Relaxed structures from a DFT study of ZrCpCl2 adsorbed on Al-terminated D023-ZrAl3(110)

They can include metastable forms and reference structures, such as a clean host or a free molecule. Learned potentials proposed many of the starting structures, and made any amorphous part.

A slab (Al66C5Cl2H5Zr19), relaxed in rev-vdW-DF2 with the first 48 atoms held:
97
Lattice="12.1265 0 0 -0.2084 12.1247 0 0 0 27.5" pbc="T T F"
Al 6.063 0 6
Al 0.993 1.01 6
Al 8.05 2.021 6
Al 2.979 3.031 6
Al 10.036 4.042 6
Al 4.966 5.052 6
Al -0.104 6.062 6
Al 6.952 7.073 6
Al 1.882 8.083 6
Al 8.938 9.094 6
Al 3.869 10.104 6
Al 10.925 11.114 6
Al 3.529 0.505 7.417
Zr 10.662 1.439 7.417
Zr 5.437 2.602 7.417
Al 0.444 3.537 7.417
Al 7.502 4.546 7.417
Zr 2.508 5.481 7.417
Zr 9.41 6.644 7.417
Al 4.416 7.579 7.417
Al 11.474 8.588 7.417
Zr 6.481 9.523 7.417
Zr 1.256 10.685 7.417
Al 8.389 11.62 7.417
Al 6.063 0 8.834
Al 0.993 1.01 8.834
Al 8.05 2.021 8.834
Al 2.979 3.031 8.834
Al 10.036 4.042 8.834
Al 4.966 5.052 8.834
Al -0.104 6.062 8.834
Al 6.952 7.073 8.834
Al 1.882 8.083 8.834
Al 8.938 9.094 8.834
Al 3.869 10.104 8.834
Al 10.925 11.114 8.834
Zr 3.451 0.581 10.25
Al 10.584 1.516 10.25
Al 5.515 2.525 10.25
Zr 0.522 3.46 10.25
Zr 7.423 4.623 10.25
Al 2.43 5.558 10.25
Al 9.488 6.567 10.25
Zr 4.495 7.502 10.25
Zr 11.396 8.665 10.25
Al 6.403 9.599 10.25
Al 1.334 10.608 10.25
Zr 8.467 11.543 10.25
Al 6.062 0.006 11.6
Al 8.043 2.016 11.611
Al 10.038 4.039 11.563
Al -0.1 6.065 11.58
Al 1.881 8.082 11.585
Al 3.863 10.11 11.566
Al 0.993 1.018 11.702
Al 2.96 3.012 11.738
Al 4.978 5.058 11.706
Al 6.953 7.071 11.692
Al 8.956 9.113 11.722
Al 10.905 11.104 11.725
Zr 10.642 1.461 13.043
Zr 2.506 5.488 13.049
Zr 9.432 6.64 13.039
Zr 1.26 10.677 13.049
Zr 5.445 2.574 13.06
Zr 6.466 9.535 13.052
Al 3.453 0.553 13.341
Al 0.509 3.482 13.376
Al 7.44 4.603 13.375
Al 4.497 7.485 13.446
Al 11.407 8.662 13.42
Al 8.437 11.587 13.408
Al 10.068 4.065 14.199
Al -0.087 6.071 14.233
Al 1.885 8.077 14.237
Al 3.857 10.074 14.202
Al 5.848 12.089 14.259
Al 8.087 2.055 14.368
Al 0.979 1.031 14.507
Al 6.992 7.088 14.478
Al 8.951 9.119 14.549
Al 2.948 3.041 14.565
Al 4.942 5.01 14.628
Al 10.902 11.122 14.553
Zr 5.447 2.242 16.222
H 3.013 12.102 16.329
Cl 7.967 2.393 16.726
Cl 5.333 4.739 16.938
C 3.874 0.481 17.042
H 5.47 11.269 17.112
C 5.173 0.05 17.442
H 2.633 2.228 17.694
C 3.562 1.667 17.759
C 5.656 0.972 18.408
C 4.67 1.971 18.599
H 6.626 0.932 18.895
H 4.751 2.829 19.262

A slab (Al66C5Cl2H5Zr19), relaxed in rev-vdW-DF2 with the first 48 atoms held:
97
Lattice="12.1265 0 0 -0.2084 12.1247 0 0 0 27.5" pbc="T T F"
Al 6.063 0 6
Al 0.993 1.01 6
Al 8.05 2.021 6
Al 2.979 3.031 6
Al 10.036 4.042 6
Al 4.966 5.052 6
Al -0.104 6.062 6
Al 6.952 7.073 6
Al 1.882 8.083 6
Al 8.938 9.094 6
Al 3.869 10.104 6
Al 10.925 11.114 6
Al 3.529 0.505 7.417
Zr 10.662 1.439 7.417
Zr 5.437 2.602 7.417
Al 0.444 3.537 7.417
Al 7.502 4.546 7.417
Zr 2.508 5.481 7.417
Zr 9.41 6.644 7.417
Al 4.416 7.579 7.417
Al 11.474 8.588 7.417
Zr 6.481 9.523 7.417
Zr 1.256 10.685 7.417
Al 8.389 11.62 7.417
Al 6.063 0 8.834
Al 0.993 1.01 8.834
Al 8.05 2.021 8.834
Al 2.979 3.031 8.834
Al 10.036 4.042 8.834
Al 4.966 5.052 8.834
Al -0.104 6.062 8.834
Al 6.952 7.073 8.834
Al 1.882 8.083 8.834
Al 8.938 9.094 8.834
Al 3.869 10.104 8.834
Al 10.925 11.114 8.834
Zr 3.451 0.581 10.25
Al 10.584 1.516 10.25
Al 5.515 2.525 10.25
Zr 0.522 3.46 10.25
Zr 7.423 4.623 10.25
Al 2.43 5.558 10.25
Al 9.488 6.567 10.25
Zr 4.495 7.502 10.25
Zr 11.396 8.665 10.25
Al 6.403 9.599 10.25
Al 1.334 10.608 10.25
Zr 8.467 11.543 10.25
Al 6.057 0.003 11.587
Al 8.045 2.015 11.567
Al 10.023 4.033 11.616
Al -0.103 6.052 11.623
Al 1.887 8.081 11.562
Al 3.87 10.105 11.585
Al 1.001 1.02 11.725
Al 2.965 3.023 11.7
Al 4.973 5.066 11.707
Al 6.941 7.066 11.715
Al 8.956 9.106 11.723
Al 10.909 11.108 11.712
Zr 2.505 5.485 13.04
Zr 9.415 6.634 13.04
Zr 6.47 9.546 13.044
Zr 1.255 10.682 13.049
Zr 10.646 1.454 13.058
Zr 5.402 2.615 13.073
Al 0.469 3.518 13.2
Al 3.442 0.582 13.409
Al 7.432 4.616 13.402
Al 4.487 7.526 13.393
Al 11.424 8.622 13.411
Al 8.455 11.561 13.424
Al 6.052 0.008 14.244
Al 8.005 2.033 14.199
Al 1.909 8.092 14.196
Al 3.868 10.116 14.236
Al 10.015 4.056 14.276
Al 12.01 6.082 14.394
Al 4.981 5.094 14.514
Al 6.95 7.078 14.523
Al 8.949 9.093 14.535
Al 10.927 11.062 14.515
Al 0.973 0.989 14.575
Al 2.976 3.035 14.684
Zr 0.217 3.311 16.144
H 10.053 1.091 16.384
Cl 0.237 5.911 16.692
Cl 2.728 3.465 16.958
C 10.637 1.705 17.062
H 9.366 3.537 17.295
H 0.283 0.404 17.514
C 10.281 2.998 17.53
C 11.888 1.35 17.64
C 11.301 3.431 18.425
C 0.158 2.417 18.495
H 11.328 4.383 18.946
H 1.073 2.456 19.079

A slab (Al66C5Cl2H5Zr19), relaxed in rev-vdW-DF2 with the first 48 atoms held:
97
Lattice="12.1265 0 0 -0.2084 12.1247 0 0 0 27.5" pbc="T T F"
Al 6.063 0 6
Al 0.993 1.01 6
Al 8.05 2.021 6
Al 2.979 3.031 6
Al 10.036 4.042 6
Al 4.966 5.052 6
Al -0.104 6.062 6
Al 6.952 7.073 6
Al 1.882 8.083 6
Al 8.938 9.094 6
Al 3.869 10.104 6
Al 10.925 11.114 6
Al 3.529 0.505 7.417
Zr 10.662 1.439 7.417
Zr 5.437 2.602 7.417
Al 0.444 3.537 7.417
Al 7.502 4.546 7.417
Zr 2.508 5.481 7.417
Zr 9.41 6.644 7.417
Al 4.416 7.579 7.417
Al 11.474 8.588 7.417
Zr 6.481 9.523 7.417
Zr 1.256 10.685 7.417
Al 8.389 11.62 7.417
Al 6.063 0 8.834
Al 0.993 1.01 8.834
Al 8.05 2.021 8.834
Al 2.979 3.031 8.834
Al 10.036 4.042 8.834
Al 4.966 5.052 8.834
Al -0.104 6.062 8.834
Al 6.952 7.073 8.834
Al 1.882 8.083 8.834
Al 8.938 9.094 8.834
Al 3.869 10.104 8.834
Al 10.925 11.114 8.834
Zr 3.451 0.581 10.25
Al 10.584 1.516 10.25
Al 5.515 2.525 10.25
Zr 0.522 3.46 10.25
Zr 7.423 4.623 10.25
Al 2.43 5.558 10.25
Al 9.488 6.567 10.25
Zr 4.495 7.502 10.25
Zr 11.396 8.665 10.25
Al 6.403 9.599 10.25
Al 1.334 10.608 10.25
Zr 8.467 11.543 10.25
Al 6.07 0.006 11.601
Al 8.051 2.033 11.556
Al 10.039 4.045 11.587
Al 12.019 6.059 11.587
Al 1.871 8.081 11.555
Al 3.862 10.097 11.6
Al 1.011 1.01 11.708
Al 2.979 3.012 11.71
Al 4.985 5.056 11.716
Al 6.937 7.064 11.72
Al 8.947 9.109 11.72
Al 10.921 11.095 11.717
Zr 10.675 1.439 13.05
Zr 9.42 6.633 13.048
Zr 6.463 9.54 13.046
Zr 5.454 2.591 13.064
Zr 2.509 5.468 13.05
Zr 1.268 10.668 13.063
Al 3.581 0.453 13.189
Al 0.513 3.469 13.376
Al 7.43 4.625 13.425
Al 4.47 7.522 13.397
Al 11.394 8.658 13.426
Al 8.447 11.566 13.399
Al 8.089 2.047 14.186
Al 10.046 4.046 14.24
Al 12.018 6.053 14.24
Al 1.855 8.043 14.184
Al 3.895 10.039 14.35
Al 5.92 12.099 14.352
Al 1.002 0.99 14.523
Al 3.001 3.023 14.526
Al 6.942 7.086 14.542
Al 8.925 9.103 14.542
Al 4.962 5.091 14.551
Al 10.887 11.118 14.551
Zr 3.386 0.64 16.199
Cl 5.952 0.505 16.649
Cl 3.353 10.2 16.645
H 0.451 1.749 17.105
H 2.424 3.595 17.187
C 1.452 1.591 17.505
C 2.496 2.57 17.55
C 1.906 0.441 18.201
C 3.579 2.013 18.279
H 1.143 11.638 18.321
H 4.531 2.502 18.473
C 3.221 0.697 18.676
H 3.646 12.122 19.217

A slab (Al66C5Cl2H5Zr19), relaxed in rev-vdW-DF2 with the first 48 atoms held:
97
Lattice="12.1265 0 0 -0.2084 12.1247 0 0 0 27.5" pbc="T T F"
Al 6.063 0 6
Al 0.993 1.01 6
Al 8.05 2.021 6
Al 2.979 3.031 6
Al 10.036 4.042 6
Al 4.966 5.052 6
Al -0.104 6.062 6
Al 6.952 7.073 6
Al 1.882 8.083 6
Al 8.938 9.094 6
Al 3.869 10.104 6
Al 10.925 11.114 6
Al 3.529 0.505 7.417
Zr 10.662 1.439 7.417
Zr 5.437 2.602 7.417
Al 0.444 3.537 7.417
Al 7.502 4.546 7.417
Zr 2.508 5.481 7.417
Zr 9.41 6.644 7.417
Al 4.416 7.579 7.417
Al 11.474 8.588 7.417
Zr 6.481 9.523 7.417
Zr 1.256 10.685 7.417
Al 8.389 11.62 7.417
Al 6.063 0 8.834
Al 0.993 1.01 8.834
Al 8.05 2.021 8.834
Al 2.979 3.031 8.834
Al 10.036 4.042 8.834
Al 4.966 5.052 8.834
Al -0.104 6.062 8.834
Al 6.952 7.073 8.834
Al 1.882 8.083 8.834
Al 8.938 9.094 8.834
Al 3.869 10.104 8.834
Al 10.925 11.114 8.834
Zr 3.451 0.581 10.25
Al 10.584 1.516 10.25
Al 5.515 2.525 10.25
Zr 0.522 3.46 10.25
Zr 7.423 4.623 10.25
Al 2.43 5.558 10.25
Al 9.488 6.567 10.25
Zr 4.495 7.502 10.25
Zr 11.396 8.665 10.25
Al 6.403 9.599 10.25
Al 1.334 10.608 10.25
Zr 8.467 11.543 10.25
Al 8.055 2.022 11.6
Al 10.034 4.036 11.601
Al -0.101 6.053 11.564
Al 1.884 8.084 11.585
Al 3.867 10.101 11.585
Al 5.862 12.121 11.563
Al 1.003 1.037 11.729
Al 2.975 3.02 11.713
Al 4.987 5.062 11.725
Al 6.943 7.052 11.725
Al 8.95 9.098 11.714
Al 10.9 11.105 11.726
Zr 5.453 2.58 13.049
Zr 2.513 5.494 13.046
Zr 6.468 9.519 13.047
Zr 1.254 10.688 13.04
Zr 10.643 1.455 13.088
Zr 9.433 6.627 13.05
Al 0.49 3.524 13.318
Al 8.401 11.575 13.328
Al 3.447 0.577 13.405
Al 7.489 4.56 13.444
Al 4.495 7.502 13.433
Al 11.402 8.667 13.404
Al -0.075 6.113 14.201
Al 1.89 8.099 14.236
Al 3.853 10.098 14.236
Al 5.804 12.097 14.2
Al 8.02 1.97 14.351
Al 10.095 4.069 14.351
Al 2.974 3.038 14.535
Al 8.934 9.098 14.534
Al 10.903 11.11 14.548
Al 0.995 1.039 14.555
Al 4.998 5.042 14.554
Al 6.963 7.042 14.554
Zr 10.599 1.469 16.32
Cl 8.096 1.506 16.729
Cl 10.647 3.97 16.717
H 11.533 10.6 17.089
H 1.478 0.423 17.16
C 11.394 11.592 17.514
C 0.468 0.498 17.557
C 10.279 12.03 18.278
C 12.081 1.559 18.351
H 9.352 11.48 18.422
H 0.462 2.499 18.559
C 10.784 1.194 18.795
H 10.114 1.812 19.388

A slab (Al66C5Cl2H5Zr19), relaxed in rev-vdW-DF2 with the first 48 atoms held:
97
Lattice="12.1265 0 0 -0.2084 12.1247 0 0 0 27.5" pbc="T T F"
Al 6.063 0 6
Al 0.993 1.01 6
Al 8.05 2.021 6
Al 2.979 3.031 6
Al 10.036 4.042 6
Al 4.966 5.052 6
Al -0.104 6.062 6
Al 6.952 7.073 6
Al 1.882 8.083 6
Al 8.938 9.094 6
Al 3.869 10.104 6
Al 10.925 11.114 6
Al 3.529 0.505 7.417
Zr 10.662 1.439 7.417
Zr 5.437 2.602 7.417
Al 0.444 3.537 7.417
Al 7.502 4.546 7.417
Zr 2.508 5.481 7.417
Zr 9.41 6.644 7.417
Al 4.416 7.579 7.417
Al 11.474 8.588 7.417
Zr 6.481 9.523 7.417
Zr 1.256 10.685 7.417
Al 8.389 11.62 7.417
Al 6.063 0 8.834
Al 0.993 1.01 8.834
Al 8.05 2.021 8.834
Al 2.979 3.031 8.834
Al 10.036 4.042 8.834
Al 4.966 5.052 8.834
Al -0.104 6.062 8.834
Al 6.952 7.073 8.834
Al 1.882 8.083 8.834
Al 8.938 9.094 8.834
Al 3.869 10.104 8.834
Al 10.925 11.114 8.834
Zr 3.451 0.581 10.25
Al 10.584 1.516 10.25
Al 5.515 2.525 10.25
Zr 0.522 3.46 10.25
Zr 7.423 4.623 10.25
Al 2.43 5.558 10.25
Al 9.488 6.567 10.25
Zr 4.495 7.502 10.25
Zr 11.396 8.665 10.25
Al 6.403 9.599 10.25
Al 1.334 10.608 10.25
Zr 8.467 11.543 10.25
Al 8.049 2.023 11.586
Al 10.039 4.048 11.593
Al 12.016 6.06 11.597
Al 1.88 8.084 11.584
Al 3.876 10.107 11.586
Al 5.853 12.119 11.586
Al 1.008 1.033 11.725
Al 2.957 3.016 11.726
Al 4.959 5.045 11.681
Al 6.94 7.061 11.705
Al 8.95 9.106 11.706
Al 10.932 11.12 11.68
Zr 10.645 1.458 13.049
Zr 5.442 2.575 13.041
Zr 1.284 10.682 13.04
Zr 2.487 5.499 13.051
Zr 9.43 6.622 13.066
Zr 6.482 9.521 13.068
Al 7.397 4.615 13.338
Al 11.405 8.691 13.332
Al 3.468 0.565 13.408
Al 0.481 3.5 13.39
Al 4.498 7.504 13.428
Al 8.466 11.539 13.43
Al 8.034 2.003 14.241
Al 9.986 4.004 14.248
Al 1.901 8.103 14.238
Al 3.885 10.099 14.24
Al 5.861 12.109 14.241
Al -0.068 6.117 14.256
Al 4.932 5.006 14.456
Al 10.97 11.146 14.456
Al 1.01 1.036 14.554
Al 2.954 3.013 14.555
Al 6.981 7.084 14.582
Al 8.931 9.061 14.583
Zr 9.691 6.343 16.24
H 11.174 3.433 16.607
Cl 7.2 6.352 16.841
Cl 9.684 8.832 16.84
H 0.662 5.569 16.935
C 10.928 4.332 17.17
C 11.789 5.461 17.35
H 8.925 3.855 18.047
C 9.776 4.529 17.978
C 11.164 6.338 18.276
H 11.564 7.289 18.62
C 9.922 5.768 18.659
H 9.196 6.214 19.335
